First-principles data

We ran r²SCAN on diffusion of the interstitial Al along the Σ5 (210)[001] symmetric tilt grain boundary in rock-salt TiN (remark: not checked against measurements) and found that its energy of the defect at the boundary minus that of the same defect in bulk TiN is -7.35 eV.